Simulation summary

r2SCAN+rVV10 gives TlTiTe2 (R3m, no. 160) a formation energy of -0.63 eV per atom. r2SCAN predicts that CaWMoO7 (Pma2, no. 28) has a formation energy of -2.49 eV per atom.